First-principles data

crystal & system & theory & remark & transition level (2-/0) below E$_c$ [eV] & transition level (2-/0) above E$_v$ [eV] \\
\hline
interstitial oxygen in amorphous InGaZnO$_4$ quenched at 3 K/ps & avg. over sites & HISS & a learned potential made the glass; not checked against measurements, and a related check on crystals missed & 1.37 & 2.15 \\